Simulation summary

According to rev-vdW-DF2 with spin-orbit coupling, 2L WS2 (3R, AbA/BcB) (out-of-plane pressure of 0.5 GPa, stacking labeled bottom to top, anions in uppercase) (remark: not checked against measurements) has a VBM at Γ relative to the vacuum level above of -5.540 eV, a VBM weight on layer 1 from the bottom of 46 %, a VBM weight on layer 2 from the bottom of 54 %, an E_CBM at wave vector 0.53 × ΓK w.r.t. the vacuum above the top surface of -4.307 eV, a wavefunction weight on layer 1 from the bottom at the conduction band edge Ec of 63 % and a wavefunction weight on layer 2 from the bottom at the conduction band edge Ec of 37 %.

At the optB86b-vdW level, a 5-layer stack of BN in Ab Bc Ab Ba Cb stacking (stacking listed bottom to top, anions in uppercase) (remark: not checked against measurements) shows an energy of the valence band top measured from the vacuum level above of -6.008 eV and a conduction band edge Ec relative to the vacuum level on the upper side of -1.884 eV.

According to DFT-LDA, 4L-WSe2 with an AbA–BcB–CaC–AbA stacking sequence (stacking listed bottom to top, anions in uppercase) (remark: not checked against measurements) has an energy of the valence band top measured from the vacuum level above of -5.164 eV and a conduction band edge Ec relative to the vacuum level on the upper side of -4.167 eV.

According to optB86b-vdW, a vdW heterobilayer with MoSe2 as the bottom layer and H-MoSTe as the top layer (S-Mo-Te, S at the interface) in AbA CbC registry (stacking notation starts at the bottom, capitals mark anions, common in-plane lattice imposed on the layers) (remark: not checked against measurements) has an energy of the valence band top measured from the vacuum level above of -3.895 eV and a conduction band edge Ec relative to the vacuum level on the upper side of -3.483 eV.

According to rev-vdW-DF2 with spin-orbit coupling, a bilayer of GaSe-type Ga2SSe (Se-Ga-Ga-S from the bottom) on H-MoTe2 in AbA BaaB stacking (stacking notation starts at the bottom, capitals mark anions, common in-plane lattice imposed on the layers) (remark: not checked against measurements) has an E_VBM(K) − E_vac (top side) of -5.296 eV, a VBM weight on layer 1 from the bottom of 100 %, a VBM weight on layer 2 from the bottom of 0.00 %, an E_CBM at K w.r.t. the vacuum above the top surface of -4.447 eV, a wavefunction weight on layer 1 from the bottom at the conduction band edge Ec of 100 % and a wavefunction weight on layer 2 from the bottom at the conduction band edge Ec of 0.00 %.

According to DFT-LDA, 2L MoS2 (3R, AbA/BcB) (out-of-plane pressure of 0.5 GPa, stacking labeled bottom to top, anions in uppercase) (remark: not checked against measurements) has an energy of the valence band top measured from the vacuum level above of -5.601 eV and a conduction band edge Ec relative to the vacuum level on the upper side of -4.490 eV.

At the DFT-LDA level, 3L-MoSe2 in the AbA-BcB-AbA configuration (stacking listed bottom to top, anions in uppercase) (remark: not checked against measurements) shows an energy of the valence band top measured from the vacuum level above of -5.174 eV and a conduction band edge Ec relative to the vacuum level on the upper side of -4.243 eV.

According to rev-vdW-DF2, polar α-In2Se3-type monolayer Ga2S3 covered with a monolayer of GaS (1×1-on-1×1 heterostructure, misfit strain in the polar layer, its tetrahedral side in contact, its dipole directed toward GaS) (remark: not checked against measurements) has an energy of the valence band top measured from the vacuum level above of -5.513 eV and a conduction band edge Ec relative to the vacuum level on the upper side of -4.052 eV.

At the r²SCAN+rVV10 level, monolayer NbOBr2 in the NbOI2 structure (at -2% strain along the metal-oxygen chain axis with the other axis held, relaxed from a polar start) (remark: not checked against measurements; it has no polar well) shows a valence band maximum relative to the vacuum above (at X) of -6.004 eV and an E_CBM at Y w.r.t. the vacuum above the top surface of -4.957 eV.

At the DFT-LDA level, a 3-layer stack of InSe in AbbA BccB AbbA stacking (stacking listed bottom to top, anions in uppercase) (remark: not checked against measurements) shows an energy of the valence band top measured from the vacuum level above of -5.619 eV and a conduction band edge Ec relative to the vacuum level on the upper side of -4.819 eV.

According to r²SCAN, monolayer NbOCl2 in the NbOI2 structure (under +1% biaxial strain, relaxed from a polar initial structure) (remark: not checked against measurements) has an energy of the valence band top measured from the vacuum level above of -6.231 eV and a conduction band edge Ec relative to the vacuum level on the upper side of -5.055 eV.

At the r²SCAN+rVV10 level, an α-In2Se3 vdW bilayer stacked AcBbA BcCaB with fourfold coordination in the two inner cation planes (biaxial strain of +1%, stacking sequence read from the bottom up, capital letters denote anions) (remark: not checked against measurements; a layer's own planes slip at some shifts, so it may keep its form only by symmetry) shows a VBM with respect to the top-side vacuum level (at 0.30 of the way from Γ to M) of -6.756 eV, a VBM weight on layer 1 from the bottom of 78 %, a VBM weight on layer 2 from the bottom of 22 %, a conduction band edge at Γ with respect to the vacuum level above the slab of -5.860 eV, a wavefunction weight on layer 1 from the bottom at the conduction band edge Ec of 48 % and a wavefunction weight on layer 2 from the bottom at the conduction band edge Ec of 52 %.

According to rev-vdW-DF2, a bilayer of H-WSTe (S-W-Te from the bottom) on MoSe2 in AbA BcB stacking (sites lettered from the bottom, anions in capitals, strained to a common lattice) (remark: not checked against measurements) has an energy of the valence band top measured from the vacuum level above of -3.891 eV and a conduction band edge Ec relative to the vacuum level on the upper side of -3.277 eV.

According to DFT-LDA, a bilayer of WSSe (S-W-Se from the bottom) on MoSSe (S-Mo-Se from the bottom) in AbA BcB stacking (stacking notation starts at the bottom, capitals mark anions, common in-plane lattice imposed on the layers) (remark: not checked against measurements) has an energy of the valence band top measured from the vacuum level above of -4.712 eV and a conduction band edge Ec relative to the vacuum level on the upper side of -3.617 eV.

At the HSE06 on r²SCAN+rVV10 geometries level, bilayer SnSe2 stacked AbC AcB with one layer rotated in plane by 180° (biaxial strain of -4%, stacking sequence read from the bottom up, capital letters denote anions) (remark: not checked against measurements) shows a VBM with respect to the top-side vacuum level (at 0.20 of the way from Γ to M) of -6.041 eV, a VBM weight on layer 1 from the bottom of 55 %, a VBM weight on layer 2 from the bottom of 45 %, an E_CBM(M) − E_vac (top side) of -4.938 eV, a wavefunction weight on layer 1 from the bottom at the conduction band edge Ec of 41 % and a wavefunction weight on layer 2 from the bottom at the conduction band edge Ec of 59 %.

According to optB86b-vdW, a 4-layer stack of H-MoTe2 in AbA BcB CaC AbA stacking (stacking listed bottom to top, anions in uppercase) (remark: not checked against measurements) has an energy of the valence band top measured from the vacuum level above of -5.029 eV and a conduction band edge Ec relative to the vacuum level on the upper side of -4.192 eV.

According to HSE06 on r²SCAN+rVV10 geometries, an antiparallel bilayer of PtS2 in AbC AcB stacking (under a vertical pressure of 1 GPa, sites lettered from the bottom, anions in capitals) (remark: not checked against measurements) has a valence band maximum with respect to the top-side vacuum level, at 0.23 of the Γ→K distance of -6.320 eV, a VBM weight on layer 1 from the bottom of 54 %, a VBM weight on layer 2 from the bottom of 46 %, a conduction band minimum (CBM) relative to the top-side vacuum level, at 0.50 of the way from Γ to M of -4.480 eV, a wavefunction weight on layer 1 from the bottom at the conduction band edge Ec of 41 % and a wavefunction weight on layer 2 from the bottom at the conduction band edge Ec of 59 %.

According to rev-vdW-DF2, a 3-layer stack of WSi2N4 in AbBcBbA BcCaCcB CaAbAaC stacking (sites lettered from the bottom, anions in capitals) (remark: not checked against measurements) has an energy of the valence band top measured from the vacuum level above of -5.065 eV and a conduction band edge Ec relative to the vacuum level on the upper side of -3.276 eV.

At the DFT-LDA level, a bilayer of GaSe-type In2SSe (Se-In-In-S from the bottom) on InSe in AbbA BaaB stacking (stacking notation starts at the bottom, capitals mark anions, common in-plane lattice imposed on the layers) (remark: not checked against measurements) shows an energy of the valence band top measured from the vacuum level above of -6.068 eV and a conduction band edge Ec relative to the vacuum level on the upper side of -4.930 eV.

At the r²SCAN+rVV10 level, monolayer InSe on a polar monolayer of α-In2Se3-type Ga2Te3 (1×1 on 1×1 cells, the polar layer strained to fit, the polar layer's dipole away from InSe, which lies on its sixfold side) (remark: not checked against measurements) shows a VBM with respect to the top-side vacuum level (at 0.26 of the way from Γ to M) of -5.180 eV, a VBM weight on layer 1 from the bottom of 100 %, a VBM weight on layer 2 from the bottom of 0.00 %, an E_CBM(M) − E_vac (top side) of -4.918 eV, a wavefunction weight on layer 1 from the bottom at the conduction band edge Ec of 96 % and a wavefunction weight on layer 2 from the bottom at the conduction band edge Ec of 4 %.

According to r²SCAN+rVV10, a 3-layer stack of MoSi2N4 in AbBcBbA CaAbAaC AcCbCcA stacking (stacking listed bottom to top, anions in uppercase) (remark: not checked against measurements) has a VBM at Γ relative to the vacuum level above of -5.407 eV, a VBM weight on layer 1 from the bottom of 3 %, a VBM weight on layer 2 from the bottom of 59 %, a VBM weight on layer 3 from the bottom of 38 %, an E_CBM at K w.r.t. the vacuum above the top surface of -3.690 eV and a wavefunction weight on layer 1 from the bottom at the conduction band edge Ec of 100 %.

At the DFT-LDA level, a 0°-aligned PtSe2-on-SnS2 heterobilayer with AbC-BcA stacking order (stacking notation starts at the bottom, capitals mark anions, common in-plane lattice imposed on the layers) (remark: not checked against measurements) shows an energy of the valence band top measured from the vacuum level above of -5.756 eV and a conduction band edge Ec relative to the vacuum level on the upper side of -5.384 eV.

According to rev-vdW-DF2, monolayer GaSe-type AlS on a polar monolayer of α-In2Se3 (2×2 on √3×√3 cells, rotated by 30°, the polar layer strained to fit, the polar layer's dipole away from GaSe-type AlS, which lies on its sixfold side) (remark: not checked against measurements) has an energy of the valence band top measured from the vacuum level above of -6.251 eV and a conduction band edge Ec relative to the vacuum level on the upper side of -5.665 eV.

At the HSE06 on r²SCAN+rVV10 geometries level, an antiparallel bilayer of CdI2-type PbCl2 on InSe in AbbA BaC stacking (stacking notation starts at the bottom, capitals mark anions, common in-plane lattice imposed on the layers) (remark: not checked against measurements) shows a valence band maximum with respect to the top-side vacuum level, at 0.19 of the Γ→K distance of -6.323 eV, a VBM weight on layer 1 from the bottom of 96 %, a VBM weight on layer 2 from the bottom of 4 %, a conduction band edge at Γ with respect to the vacuum level above the slab of -4.229 eV, a wavefunction weight on layer 1 from the bottom at the conduction band edge Ec of 92 % and a wavefunction weight on layer 2 from the bottom at the conduction band edge Ec of 8 %.